We ran r2SCAN+D3(BJ) on a neutral interstitial hydrogen atom (H(i)) in t-Se (calculated in a cell of 27 atoms) and found that its maximum displacement of a host atom from its unrelaxed position is 0.306 Å.